{"formula": "anti-CdCl2-type Y2C (11-20)", "case": "8.9 Å film", "xc": "DFT-LDA", "N(E) within ~0.2 eV of E_F [states/eV per atom]": 1.058}
{"formula": "trigonal TiAl (10-10)", "sg": "P-3m1, trigonal", "case": "7.7 Å film", "xc": "WC", "N(E) within ~0.2 eV of E_F [states/eV per atom]": 1.100}
{"formula": "hexagonal AgAl3 (11-20)", "sg": "P-6m2, hexagonal", "case": "13.0 Å film", "xc": "DFT (PBE)", "remark": "doubtful", "N(E) within ~0.2 eV of E_F [states/eV per atom]": 0.468}
{"formula": "ScNbGa2", "case": "film with its surfaces parallel to the (110) planes, about 8 Å thick, with Ti for the outermost Nb", "xc": "DFT (PBEsol)", "N(E) within ~0.2 eV of E_F [states/eV per atom]": 0.932}
{"formula": "orthorhombic RuB2 (1 0 0)", "case": "5.7 Å film", "xc": "DFT (PBEsol)", "N(E) within ~0.2 eV of E_F [states/eV per atom]": 0.362}
{"formula": "monoclinic TiPtSe2Te2", "sg": "Pm, monoclinic", "case": "nanosheet, 2 layers", "xc": "optB88-vdW", "N(E) within ~0.2 eV of E_F [states/eV per atom]": 0.247}
{"formula": "rhombohedral SnCSi6 (11-20)", "sg": "R3m, rhombohedral", "case": "11.3 Å film", "xc": "DFT (PBE)", "N(E) within ~0.2 eV of E_F [states/eV per atom]": 0.277}
{"formula": "monoclinic Ta2NbC3 (1 0 0)", "sg": "C2/m, monoclinic", "case": "13.3 Å film", "xc": "optB88-vdW", "N(E) within ~0.2 eV of E_F [states/eV per atom]": 0.259}
{"formula": "NaGa4", "case": "film with its surfaces parallel to the (100) planes, about 8 Å thick, with Si for the outermost Ga", "xc": "DFT (PBEsol)", "remark": "doubtful", "N(E) within ~0.2 eV of E_F [states/eV per atom]": 0.301}
{"formula": "B2 LiHg (1 1 0)", "case": "4.6 Å film", "xc": "DFT (r2SCAN)", "N(E) within ~0.2 eV of E_F [states/eV per atom]": 0.574}
{"formula": "Ta", "case": "film with its surfaces parallel to the (110) planes, about 14 Å thick, with W for the outermost Ta", "xc": "DFT (PBEsol)", "N(E) within ~0.2 eV of E_F [states/eV per atom]": 1.144}
{"formula": "rock-salt HfN (0 0 1)", "case": "4.5 Å film", "xc": "DFT (PBEsol)", "N(E) within ~0.2 eV of E_F [states/eV per atom]": 0.472}